First-principles data

Compound	Symmetry	Case	Functional	Remark	Result
4H-carborundum	P6_3mc	pair made of a Si-on-C antisite defect and a H interstitial, ground-state configuration in each charge state	DFT (r2SCAN)	not checked against measurements	algebraically smallest eigenvalue of Pij, the elastic dipole tensor, in the +1 charge state with EF at the valence-band edge (positive if the crystal expands) 19.6 eV; middle eigenvalue of the elastic dipole tensor, charge state +1, EF at the valence band maximum (positive for lattice expansion) 23.8 eV; maximum eigenvalue of the elastic dipole tensor Pij for q = +1 and EF = E_VBM (positive = expansive) 24.9 eV
monoclinic hafnium dioxide	-	pair made of a Sn substitutional on Hf and a N interstitial, ground-state configuration in each charge state	DD-r2SCAN	not checked against measurements	algebraically smallest eigenvalue of Pij, the elastic dipole tensor, in the -3 charge state with EF at the valence-band edge (positive if the crystal expands) -2.6 eV; middle eigenvalue of the elastic dipole tensor, charge state -3, EF at the valence band maximum (positive for lattice expansion) 7.7 eV; maximum eigenvalue of the elastic dipole tensor Pij for q = -3 and EF = E_VBM (positive = expansive) 22.7 eV